## a free-standing (001) film of 6 cation layers cut from polar orthorhombic (Pca21) ZrO2, polar axis c, 1×2 cell, with 2 × (OH⁻ added on the positive face and H⁺ added on the negative face), doped with 1 Si for Zr per 53 Å² cell, dopants in the outermost cation layer at the polarization's positive face
LDA on r2SCAN+rVV10 geometries results
remark: not checked against measurements; sensitive to the arrangement of H
change on doping in the vacuum-level step (polarization's positive face minus polarization's negative face): -0.05 eV

## substrate-free HfO2 film with a thickness of 6 cation layers, cut parallel to the (001) plane of the polar Pca21 crystal, polar axis c, at +3% biaxial strain, with 1 × (OH⁻ added on the positive face and H⁺ added on the negative face) per 28 Å² cell
r2SCAN+rVV10 results
remark: not checked against measurements
mean bond length in cation layer 1 (counted from the polarization's positive face): 2.088 Å
mean bond length in cation layer 2 (counted from the polarization's positive face): 2.161 Å
mean bond length in cation layer 3 (counted from the polarization's positive face): 2.155 Å
mean bond length in cation layer 4 (counted from the polarization's positive face): 2.154 Å
mean bond length in cation layer 5 (counted from the polarization's positive face): 2.137 Å
mean bond length in cation layer 6 (counted from the polarization's positive face): 2.112 Å

## InP (F-43m) with Te on 1.56% of the P sites (3.1×10²⁰ cm⁻³), periodic array of neutral dopants, at the undoped r2SCAN+rVV10 lattice, no spin-orbit coupling
LAK on r2SCAN geometries results
remark: the same calculation in HSE06 missed its lab check; the sampled k-points may miss some valleys
rise of the absorption edge (undoped host with as many electrons in jellium): 0.806 eV
optical effective mass (undoped host with as many electrons in jellium): 0.280 m_e
unscreened plasma energy (undoped host with as many electrons in jellium): 1.23 eV

## the aqueous equilibrium [Zn(H2O)6]²⁺ + C7H6N2 ⇌ [Zn(C7H6N2)(H2O)5]²⁺ + H2O, ligand, in any protonation state: benzimidazole
LC-ωPBE-D3(BJ)/SMD//B3LYP-D4 with no outer waters results
remark: the same calculation in ωB97M-V/SMD missed its lab check; the method's mean absolute error on like measurements is 8.8 log units
log10 of the binding constant at 25 °C: 3.5

## otherwise H-covered Si(110), cell's unreacted Si-H bonds (8, held in place) around the step PH3(g) → PH2* + H* (at two bonded surface atoms (bare Si and bare Si)), 1.3 nm² cell
PBEsol Born charges results
remark: not checked against measurements; rough, from few k-points
summed infrared intensity of their stretches (before the step, field normal to the surface): 58 km/mol

## TaN (33-61) twin boundary (WC type)
r2SCAN + Landauer transport results
remark: this method missed its lab check on pure metals' clean boundaries; sensitive to the cell, as the crystal has few channels
specific resistance: 170 fΩ m²
mean electron reflection probability: 85.4 %
Landauer conductance per area: 0.005033 ×10¹⁵ S/m²

## amorphous mixed oxide of indium, gallium and zinc in the atomic proportions 1:1:2, O atom (bonded to 2 In and 2 Zn at 1.88 to 2.41 Å), defect-free, quenched sample 5
HSE06 on r2SCAN geometries results
remark: such values missed their lab check; a learned potential made the glass
quadrupole coupling C_Q of ¹⁷O: -2.42 MHz

## bare Ru(0001) surface versus a methylated amorphous SiO2 surface used to model SiOCH, with 2.8 Si-CH3 and 1.4 OH per nm², initial uptake of bis(ethylcyclopentadienyl)ruthenium after the inhibitor thiophene (100 Pa; a full layer wherever it stays), precursor at 10 Pa
transition-state theory on optB88-vdW//r2SCAN+rVV10 (no better than guessing on published processes) results
remark: r2SCAN+rVV10 missed its lab check on sticking probabilities; first steps on ideal surfaces, not a film's selectivity; one patch of a glass that a learned potential made; the limits are for a further step that takes 1 s or no time; the slab may have a lower form; this approach missed its lab check on selectivity; uptake on Ru(0001) is rough; uptake on SiOCH may be too high
lower limit of log10 of the uptake rate on Ru(0001) over that on SiOCH (150 °C): 10.6
upper limit of log10 of the uptake rate on Ru(0001) over that on SiOCH (150 °C): 14.3

## O_i in a-In-Zn-O (In:Zn = 1:2), at a site where it rests at charge 0 as a peroxide ion, with O bonded to In at 2.18 Å, In at 2.23 Å, In at 2.32 Å, and O bonded to Zn at 2.02 Å, Zn at 2.05 Å, Zn at 2.27 Å
HSE06 results
remark: a learned potential made the glass; not checked against measurements, and a related check on crystals missed; the RPA puts such levels lower in energy; one site in one model; includes a lasting rearrangement of the glass
transition level below conduction band (0/-2): 0.55 eV

## anatase TiO2, (001) film strained 50% of the way to the lattice of SrVO3, space group I41/amd, the ideal anatase cell's axes a ≤ b
r2SCAN+rVV10 results
remark: not checked against measurements
lattice constant a: 3.797 Å
lattice constant b: 3.797 Å
lattice constant c: 9.449 Å
volume per formula unit: 34.05 Å³

## the reaction PH2* → PH* + H* on Mo/N-terminated β-Mo2N(001)
harmonic transition-state theory on rev-vdW-DF2 results
remark: this method missed its lab check on barriers; the program warned about an electronic state; the saddle is mainly another motion than the bond's breaking
log10 of the backward rate constant in s⁻¹ (300 °C, per site at unit coverages): 1.4

## a 4-atom Co cluster on Co(0001), lowest form found, unreacted with the surface
r2SCAN+rVV10 results
remark: this method missed its lab check; the reference is hcp Co, though this method puts fcc lower
energy per atom relative to the bulk metal: 0.68 eV

## wurtzite GaN (P63mc), As on N's site next to interstitial Ga, charge +3, atom: N with 5 Ga at 1.98 to 2.11 Å, 2.0 Å from the defect
PBEsol ΔSCF on r2SCAN geometries results
remark: such values missed their lab check
core-level N 1s binding-energy shift (relative to the perfect crystal): 1.68 eV

## β-Si3N4, silicon-site magnesium neighboring an interstitial hydrogen atom, charge -1, C1 symmetry
RPBE at r2SCAN's lattice results
remark: further local modes may be missing
bond length H-N (at the defect): 1.052 Å
distance H···N (to the nearest acceptor that the defect's H faces): 1.724 Å

## wurtzite AlN co-doped with Zn (16.7% of cation sites) and Ti (16.7% of cation sites), (0001) film at -2% biaxial strain, one quasi-random Al32Zn8Ti8N48 cell, single domain
PBEsol results
remark: not checked against measurements
piezoelectric constant e33: 1.16 C/m²
piezoelectric constant e31: -0.69 C/m²
piezoelectric constant e15: -0.39 C/m²
piezoelectric constant e31,f of a clamped film: -1.13 C/m²

## gas-phase dissociative ionization e⁻ + RhCp(CNMe) → RhCp⁺ + CNMe + 2 e⁻, CNMe: methyl isocyanide
ωB97M-V//ωB97X-D3(BJ) results
remark: not checked against measurements; a ground state's spin is unsure
thermochemical threshold energy at 0 K: 8.24 eV

## dissociation of adsorbed SiH3 into SiH2* and H* on Si-terminated t-MoSi2(112) (tetragonal)
RPBE//rev-vdW-DF2 results
remark: not checked against measurements
reaction energy (each species adsorbed separately): -0.20 eV

## O-vacancy defect in low-density a-InGaZnO4 (4.75 g cm⁻³), 168-atom sample no. 1
r2SCAN + transition-state theory results
remark: a learned potential made the glass; not checked against measurements
log10 of the defect's diffusivity in cm²/s (charge +2, at 100 °C): -20.4
log10 of the defect's diffusivity in cm²/s (charge +2, at 200 °C): -16.4
log10 of the defect's diffusivity in cm²/s (charge +2, at 300 °C): -13.8
log10 of the defect's diffusivity in cm²/s (charge +2, at 400 °C): -12.0

## reaction cyclo[C(CH3)CH2CH2CH2CH2]* → cyclo[C(CH3)CH2CH2CH2CH]* + H* on Si-terminated ZrSi2(021) (axes c < a < b)
RPBE//rev-vdW-DF2 results
activation barrier from the adsorbed reactant: 1.54 eV

## m-ZrO2 (010) slab in vacuum (P21/c, 6 cation layers), with 1 HCl taken up on each face per 27 Å² cell
r2SCAN+rVV10 results
remark: not checked against measurements
mean cation Bader charge in cation layer 1 (counted from the surface, mean of both faces): 2.62 e
mean cation Bader charge in cation layer 2 (counted from the surface, mean of both faces): 2.67 e
mean cation Bader charge in cation layer 3 (counted from the surface, mean of both faces): 2.67 e

## monoclinic ZrO2 (P21/c) alloyed with Gd and Nb at 12.5% and 12.5% of the metal sites, respectively, stress-free, one quasi-random Zr24Gd4Nb4O64 cell
r2SCAN results
remark: not checked against measurements
mean optical permittivity: 4.96

## gas-phase dissociative electron attachment e⁻ + RhMeF2 → RhF2 + CH3⁻
PBE0-D3(BJ)//ωB97X-D3(BJ) results
remark: not checked against measurements
thermochemical threshold energy at 0 K: 1.90 eV

## added In atom in a-SiCN:H (H content 39 at.%), mean over cells' lowest sites
r2SCAN+rVV10 on r2SCAN geometries results
remark: not checked against measurements; the glass is a bond-switching model; charge or spin leaves the guest in some cells; inside a band
transition level above valence band (+3/+2): -0.64 eV
transition level above valence band (+2/+1): -0.54 eV

## conversion of the ring species cyclo[CH(CH2CH3)CH2CH2CH2CH2CH2]* to cyclo[C(CH2CH3)CH2CH2CH2CH2CH2]* with release of H* onto Ru(0001)
RPBE//rev-vdW-DF2 results
remark: not checked against measurements
reaction energy (each species adsorbed separately): 0.65 eV